First-principles data

1. BaGa3Mg (I-4m2): DFT (PBEsol) formation energy -0.42 eV atom⁻¹